DFT results

## Hf-Zn compound Hf$_5$Zn (Cmmm), (010) face, film thickness 6.5 Å
r²SCAN+SOC results
near-Fermi-level density of states (DOS, window half-width ≈ 0.2 eV): 1.810 states/eV per atom

## PtCu6 (R-3m), (10-11) surface, 10.4 Å film
r²SCAN+D3(BJ) results
near-Fermi-level density of states (DOS, window half-width ≈ 0.2 eV): 0.324 states/eV per atom

## LiUN2 (I41/amd), (001) surface, 16.5 Å film
PBEsol+D3(BJ) results
near-Fermi-level density of states (DOS, window half-width ≈ 0.2 eV): 0.913 states/eV per atom
spin polarisation near the Fermi level: 96.25 %
maximum site-projected spin moment: 0.843 Bohr magnetons

## lutetium platinum phosphide LuPtP (P-6m2), (11-20) face, film thickness 4.1 Å
r²SCAN+SOC results
near-Fermi-level density of states (DOS, window half-width ≈ 0.2 eV): 0.469 states/eV per atom

## Mg-Hf-Ti compound Mg$_2$Hf$_2$Ti (I4/mmm)
r2SCAN results
near-Fermi-level density of states (DOS, window half-width ≈ 0.2 eV): 0.647 states/eV per atom

## Sc-Zr-Ag compound Sc$_2$Zr$_2$Ag (I4/mmm), (110) face, film thickness 4.5 Å
LDA results
remark: doubtful
near-Fermi-level density of states (DOS, window half-width ≈ 0.2 eV): 1.461 states/eV per atom

## tantalum manganese boride TaMn$_2$B$_4$ (Immm), (010) face, film thickness 4.7 Å
HSE06 results
near-Fermi-level density of states (DOS, window half-width ≈ 0.2 eV): 0.293 states/eV per atom
spin polarisation near the Fermi level: 22.43 %
maximum site-projected spin moment: 3.477 Bohr magnetons

## Hf3MoRu2 (P4/mmm), (110) surface, 11.4 Å film
HSE06 results
near-Fermi-level density of states (DOS, window half-width ≈ 0.2 eV): 0.644 states/eV per atom

## Mg-Y-Pt-Al compound Mg$_3$Y$_3$Pt$_2$Al (P-62m)
r²SCAN+SOC results
near-Fermi-level density of states (DOS, window half-width ≈ 0.2 eV): 0.636 states/eV per atom

## La-Pd-Ag compound La$_4$PdAg$_3$ (P4/mmm)
AM05 results
near-Fermi-level density of states (DOS, window half-width ≈ 0.2 eV): 1.154 states/eV per atom

## Mo-Rh-Ni compound Mo$_2$RhNi (Pmmm), (110) face, film thickness 4.4 Å
r2SCAN results
near-Fermi-level density of states (DOS, window half-width ≈ 0.2 eV): 0.964 states/eV per atom

## Ca-Mg-Y-Zn compound CaMgYZn (F-43m), (110) face, film thickness 7.8 Å
LDA results
near-Fermi-level density of states (DOS, window half-width ≈ 0.2 eV): 1.214 states/eV per atom

## La-Pd-Sn compound LaPdSn$_2$ (Cmcm)
PBEsol results
near-Fermi-level density of states (DOS, window half-width ≈ 0.2 eV): 0.459 states/eV per atom

## Mg-La-Zn-Sn compound Mg$_2$LaZn$_2$Sn$_2$, (11-20)-oriented slab, approximately 9 Å thick, indexed in the ordered unit cell, with Li on the outermost Mg sites
r2SCAN results
near-Fermi-level density of states (DOS, window half-width ≈ 0.2 eV): 0.249 states/eV per atom

## plutonium platinum silicide PuPt$_2$Si$_2$ (P4/nmm), (100) face, film thickness 6.3 Å
SOGGA results
remark: not the ground state
near-Fermi-level density of states (DOS, window half-width ≈ 0.2 eV): 2.223 states/eV per atom
spin polarisation near the Fermi level: 74.00 %
maximum site-projected spin moment: 5.313 Bohr magnetons

## W-Ru compound W$_8$Ru (I4/mmm), (110) face, film thickness 13.3 Å
LDA results
near-Fermi-level density of states (DOS, window half-width ≈ 0.2 eV): 0.927 states/eV per atom